Computed values

r2SCAN ΔSCF on r2SCAN+rVV10 geometries gives a surface O atom (bonded to 2 Zn, and to Sn of the adsorbate; 0.2 Å above the adsorbate-free surface's top heavy atom) beside the adsorbed product of the step O-Sn(OMe)3* + H2O → O-Sn(OH)(OMe)2* + MeOH (earlier: Sn(OMe)4 monomer binds at O-H and loses OMe as MeOH) on hydroxylated wurtzite ZnO(0001), with 5.6 bridging OH per nm² (coverage 0.92 per nm²) (remark: its lab check passed, but had no case like this; the slab has an unscreened polarization field; the product may have lower forms) a core-hole screening contribution to the O 1s BE shift relative to the substrate signal of 0.09 eV.